First-principles data

Compound, Theory, Remark, Relative stability of substitutional Cu (energy above the lowest-energy Cu state there) [eV], Energy of the Cu_Ru–V_Ru pair relative to the most stable Cu state there [eV]
Cu diffusion in bulk hcp Ru, PBEsol, the same calculation in r2SCAN missed its lab check, 0.00, 2.83